Calculated properties

Ge8Sn4SeSTe10 in Cm by HISS (remark: doubtful: it includes the strain energy of another functional's geometry) → E_mix (ref. Ge4Sn2SeTe5 and Ge4Sn2STe5, both P3m1) -0.362 meV atom⁻¹